First-principles data

Task: estimate the DFT (LDA) result for the indium gallium aluminum nitride InGaAl₂N₄ (space group I4̄) (at a pressure of 5 GPa).
Answer: calculated minimum direct band gap 2.289 eV

Q: What does r2SCAN+D3(BJ) give for the cesium indium selenide CsInSe₃ (space group P2₁/c)?
A: The hole eff. mass (directional harmonic avg.) is 1.276 m_e.